Calculated properties

interstitial Au atom in organosilicate glass (SiCOH) with a single methyl group per Si, energetically preferred site of each cell, arithmetic mean over cells by r2SCAN+rVV10 on r2SCAN geometries (remark: not checked against measurements; the glass is a bond-switching model; inside a band) → (+/2+) double donor level above the valence band -0.66 eV
amorphous ternary oxide containing gallium and zinc in a mole ratio of 1 to 5, O atom (neighbours Ga at 1.84 Å (which has 4 O), Zn at 1.88 Å (4 O), Zn at 1.91 Å (4 O)), melt-quench model no. 4, without defects by HSE06 ΔSCF on r2SCAN geometries (remark: not checked against measurements; a learned potential made the glass) → O 1s binding energy relative to the average for oxygen in the defect-free film 0.05 eV
gaseous AsMe2(NHtBu), name: (tert-butylamino)dimethylarsine by binary-encounter-Bethe (BEB) theory on G0W0 levels//ωB97X-D3(BJ) (remark: not checked against measurements) → total ionization cross section at an incident electron energy of 70 eV 25.3 Å², total ionization cross section at an incident electron energy of 100 eV 24.3 Å², total ionization cross section at an incident electron energy of 200 eV 18.9 Å², total ionization cross section at an incident electron energy of 500 eV 10.9 Å², total ionization cross section at an incident electron energy of 1000 eV 6.54 Å²
OH/H-terminated AlN(10-10) (one OH on each surface Al, one H on each surface N), band of the symmetric Hf-N stretch of N bonded to two C and Hf (mixed with the rock of CH3 bonded to N; symmetric N-C stretch of CH3 bonded to N; one mode per cell) at the reacting site after the step O-H* + Hf(NMe2)4 → O-Hf(NMe2)3* + HNMe2, cell area 0.9 nm² by r2SCAN+rVV10 (remark: noisy force constants; the product may have lower forms) → harmonic frequency ω 531 1/cm, ν̃_harm with H replaced by ²H 467 1/cm